[GGA-PBE] InCu3O2 (#166), N_O defect, 1/8 substitution: substitution energy = 2.59 eV
[PBE+D3(BJ)] Zr2S3Se (#156), Cl_S defect (site 1 of 3), 1/12 substitution: substitution energy = -0.26 eV
[revPBE] Mn3O4 (I41/amd), Cd substituting for Mn (site 1 of 2), 1 in 12 (remark: not the ground state): substitution energy = 0.86 eV
[GGA-PBEsol] FeCu4Al5 (#123), Co_Fe defect, 1/4 substitution: substitution energy = -0.31 eV
[SevenNet-l3i5 (machine-learned potential)] InCu7O4 (C2/m), N substituting for O (3-fold site), 1 in 8 (remark: doubtful: it relaxed to a cell whose proportions differ from the given one's by over 8%): substitution energy = 2.60 eV
[LDA] TiVSi4 (P21/m), W substituting for V, 1 in 4 (remark: doubtful: it includes the strain energy of another functional's geometry): substitution energy = 1.14 eV
[SevenNet-0 (machine-learned potential)] Al2Se3 (R3), As substituting for Se (site 2 of 4), 1 in 24: substitution energy = 0.98 eV
[MACE-MPA-0 (machine-learned potential)] InAl2P3 (#156), Sn_Al defect (site 1 of 2), 1/8 substitution: substitution energy = 1.41 eV